Ir4Co5 (I4/mmm) by AM05 -> magnetic moment per atom 0.65 Bohr magnetons per atom
(100)-oriented CaRhCoP2 surface (I-4m2, #119), slab thickness = 5.8 Å by DFT (r2SCAN) -> magnetic moment per atom 0.01 Bohr magnetons per atom